dissociation of adsorbed CH3CH2CH3 into adsorbed CH3CH2CH2 and H on Rh(111); optB88-vdW//rev-vdW-DF2 (remark: not checked against measurements); surface reaction energy ΔE, each adsorbate in its own cell 0.23 eV
InF3 (01-12) surface, ligand transfer F* + Hacac → acac* + HF, which hands acac to a top In atom (originally bonded to 6 F), lateral cell area of 1.17 nm²; ωB97M-V//r²SCAN+rVV10 (remark: not checked against measurements; the product has a lower form); net reaction energy including product desorption, relative to the separated reactants 0.24 eV; ΔE_des of the gaseous product 1.01 eV
amorphous In-Ga-Zn-O (In:Ga:Zn = 5:1:3), O atom (bonded to 4 In; 3.06 Å from the defect) at an O vacancy holding two H (charge 0; as two H on metals; the missing O was bonded to 3 In and 1 Ga; nearest metals Ga at 1.9 Å, In at 2.3 Å, In at 2.3 Å, In at 2.4 Å and In at 3.5 Å); r2SCAN meta-GGA (remark: not checked against measurements; a learned potential made the glass; with the core hole its sign may differ); initial-state O 1s core-level shift (CLS) from the mean O binding energy in the defect-free film 0.40 eV; initial-state O 1s core-level shift (CLS) from the same atom's binding energy in the pristine structure 0.16 eV
a-HfO2 functionalized with OH at 6.7 groups/nm², O atom (bonded to 2 H, and to Hf of the surface; donating an H bond to O) of intact adsorbed H2O, surface concentration Γ = 0.84 nm⁻²; HSE06 ΔSCF on r²SCAN+rVV10 geometries (remark: not checked against measurements; one small patch, and a learned potential made the glass); O 1s core-level shift with respect to O bound to 2 H atoms in gaseous H2O -2.01 eV
amorphous TiO2 at 4.1 OH per nm² with surface O-MoOF3* formed via O-H* + MoOF4 → O-MoOF3* + HF, H2 adsorbed, lateral cell area: 1.46 nm²; ωB97M-V//r²SCAN+rVV10 (remark: not checked against measurements; one patch of a glass that a learned potential made; the reference surface relaxed to a lower form); molecular adsorption energy, E(surface + molecule) − E(surface) − E(molecule) -0.15 eV
rutile tin dioxide, pair made of the O vacancy and Sn-site Zn (V_{O}–Zn_{Sn}), charge 0, atom: Zn with 5 O at 1.96 to 2.10 Å, part of the defect; PBEsol ΔSCF on r²SCAN geometries (remark: such values missed their lab check, which had only other elements); Zn 2p binding energy minus that of zinc substituting for tin in charge state -2 1.14 eV
the gas-phase dissociative electron attachment e⁻ + Ti(iPr)(OMe)3 → Ti(OMe)3 + iPr⁻; PBE0-D3(BJ)//ωB97X-D3(BJ) (remark: not checked against measurements); thermochemical onset at 0 K 2.41 eV
MoF2 adsorbate on the mixed molybdenum/nitrogen termination of beta-Mo2N(001); RPBE//rev-vdW-DF2 (remark: the same calculation in rev-vdW-DF2 missed its lab check); formation energy, ΔE_form, using solid Mo, HF gas and H2 gas as references -1.15 eV
Au on free-standing pristine 1L h-BN under +4% biaxial strain (tensile), activated state for permeation through the membrane; r²SCAN+rVV10; deformation energy, E_def, of the 2D sheet 10.34 eV
carbon–technetium neutral-atom pair in isolation, pair energy minus the sum of the isolated-atom energies, lowest state found; scalar-relativistic MP2 (remark: not checked against measurements); interaction energy ΔE_int at 1 Å 27.93 eV; interaction energy ΔE_int at 1.1 Å 12.57 eV; interaction energy ΔE_int at 1.2 Å 3.652 eV; interaction energy ΔE_int at 1.3 Å -1.544 eV; interaction energy ΔE_int at 1.4 Å -4.479 eV
gaseous SiF3I, p = 10 Pa, p(N2) = 100 Pa; unimolecular rate theory on ωB97M-V//PBE0-D3(BJ) (remark: this method missed its lab check on main-group rates); log10 of an upper bound on the summed rates of all one-step unimolecular decomposition channels in s⁻¹ at 100 °C -29.5; log10 of an upper bound on the summed rates of all one-step unimolecular decomposition channels in s⁻¹ at 200 °C -20.3; log10 of an upper bound on the summed rates of all one-step unimolecular decomposition channels in s⁻¹ at 300 °C -14.4; log10 of an upper bound on the summed rates of all one-step unimolecular decomposition channels in s⁻¹ at 400 °C -10.3; temperature where the upper bound to the summed rate of one-step unimolecular decomposition pathways equals 0.01 s⁻¹ 800 °C
H-covered Si(001)-2×1, strained by −1.5% in its plane, neutral Ge atom on Si's site, 2.29 nm² cell; ωB97M-V//r²SCAN+rVV10 (remark: r2SCAN+rVV10 missed its lab check); ΔE_seg (L9 → L1, surface layer), <0 favourable 0.10 eV; ΔE_seg (L9 → L2), <0 favourable -0.02 eV; segregation energy from the ninth to the third atomic layer (between the dimer rows), negative if favourable -0.03 eV; E_seg, 9th → 3rd layer, under a dimer row (negative if favorable) 0.02 eV; ΔE(9→4) between dimer rows, negative when favorable -0.03 eV; segregation energy from layer 9 to layer 4 (beneath a dimer row), negative if favorable 0.03 eV
MoN (molybdenum mononitride) in Pnma, #62, vacancy-mediated migration of Ag, Mo-site substitution plus Mo vacancy, b < c < a cell convention; optB86b-vdW on r²SCAN geometries (remark: not checked against measurements; the perfect host can distort, which makes this less sure; a structure wasn't relaxed in its final electronic state; activation energies built on it missed their lab check); migration barrier Em (∥ [010]) 3.01 eV; upper limit of the migration energy within the (100) plane 3.09 eV; Em (3D), upper bound 3.46 eV; highest transition-state energy among the impurity hops, referenced to the ground-state impurity–vacancy complex 0.14 eV
electron-impact ion-pair formation of Ni⁺ and F⁻ from gas-phase NiF; r²SCAN-D4//ωB97X-D3(BJ) (remark: not checked against measurements; an electronic state is unsure); thermochemical onset at 0 K 9.38 eV
OH/NH-terminated β-Si3N4(0001) (6.0 OH/nm², 6.0 NH/nm²), etch step (*N)2(*NH)SiF + H2O(g) → (*N)2SiF(OH)···*NH2 (H2O adding across the Si-N back bond (to *NH)), periodic slab with a lateral area of 1.50 nm²; r²SCAN+rVV10 (remark: one edge is a state of the slab's back; the surface is metastable, as it has a lower form); E_HOMO − E_vac of the slab before reaction -6.56 eV; lowest unoccupied level of the slab relative to the vacuum level before reaction -1.94 eV
gaseous BCl2(OMe), name: dichloro(methoxy)borane; binary-encounter-Bethe (BEB) theory on Hartree-Fock orbitals with an ωB97M-V threshold (remark: not checked against measurements); total electron-impact ionization cross section at 12 eV 0.0560 Å²; total electron-impact ionization cross section at 15 eV 0.910 Å²; total electron-impact ionization cross section at 20 eV 3.31 Å²; total electron-impact ionization cross section at 30 eV 7.11 Å²; total electron-impact ionization cross section at 50 eV 10.5 Å²; total electron-impact ionization cross section at 70 eV 11.3 Å²
bare, unpassivated (110) NiAl, C atom (bonded to H and 2 C, and to Ni of the surface; one of 2 alike) of intact adsorbed thiophene, surface concentration Γ = 1.08 nm⁻²; r²SCAN on r²SCAN+rVV10 geometries; ground-state q_Bader(C) -0.16 e; Q_Bader of C (final state, incl. core-hole charge) -1.23 e; increase in the adsorbate's Bader electron population with the core hole (an overestimate of the charge transfer) 0.84
C2H4(a) → 2 CH2(a) over Mo(321); optB88-vdW//rev-vdW-DF2 (remark: the same calculation in rev-vdW-DF2 missed its lab check); ETS − EIS, with the adsorbed reactant as initial state 0.80 eV; apparent activation energy relative to the gas-phase reactant -0.81 eV
monoclinic zirconium dioxide, Zr interstitial (Zr_{i}), charge -1, spin 1/2, about C1 symmetry, nucleus: Zr with 7 O at 2.10 to 2.36 Å and 1 Zr at 2.63 Å, 5.11 Å from the atom with the most spin; PBEsol on HSE06 geometries; local spin population from Voronoi analysis 0.093 electrons
amorphous In-Ga-O with In:Ga = 1:5, O atom (bonded to 1 In and 2 Ga; 2.67 Å from the defect) at an O vacancy (charge 0; the missing O was bonded to 4 Ga; nearest metals Ga at 1.3 Å, Ga at 1.6 Å, Ga at 2.3 Å, Ga at 2.3 Å and Ga at 3.4 Å); LAK on r²SCAN geometries (remark: such values missed their lab check; a learned potential made the glass); ¹⁷O quadrupole coupling C_Q (eQV_zz/h) 4.20 MHz
bare (111) face of copper, reaction Hf(NMe2)4 → C8H23HfN4* + H* (by C-H scission; Hf(NMe2)4 = tetrakis(dimethylamido)hafnium) at a full inhibitor layer of butanethiol (bound by BuSH → C4H9S* + ½ H2; 6.1 per nm²), less one molecule per cell,, lateral cell area: 1.48 nm²; optB88-vdW//r²SCAN+rVV10 (remark: not checked against measurements; a higher saddle may lie on the way); transition-state energy relative to the separated reactants 1.90 eV; activation energy from the adsorbed state 2.83 eV
Si(111) covered by 1 ML H (one per top Si atom), etch step (*Si)3SiF + HF(g) + HF(g) → (*Si)2SiF2 + *SiH + HF(g) (HF breaking the Si-Si back bond, with a second HF as the proton's relay), lateral cell area of 1.15 nm²; r²SCAN+rVV10 (remark: this method missed its lab check on barriers); activation barrier relative to the adsorbed state 1.88 eV; transition-state energy relative to the separated reactants 1.15 eV; reverse reaction barrier with the products still adsorbed 2.05 eV
amorphous In-Zn-O with In:Zn = 1:1, Zn atom (bonded to 4 O; 2.60 Å from the defect) at interstitial H (charge +1; as a hydroxyl; nearest metals In at 2.6 Å, Zn at 2.6 Å, In at 2.7 Å, In at 2.9 Å and In at 3.0 Å); LAK on r²SCAN geometries (remark: such values missed their lab check; a learned potential made the glass; includes a lasting rearrangement of the glass); ⁶⁷Zn quadrupolar coupling constant C_Q -22.9 MHz
monoclinic Ga<sub>2</sub>O<sub>3</sub>, Tc substitutional on Ga, on Ga bonded to 6 O at 2.00 Å on average, magnetization 3 μB per cell at charge +1 and 2 μB per cell at charge 0; HSE06 hybrid DFT (remark: such barriers missed their lab check, and real ones can be far lower); classical electron-capture energy barrier from the crossing of the configuration-coordinate curves, initial charge +1 0.01 eV; electron capture barrier from Marcus theory (initial charge state +1) 0.01 eV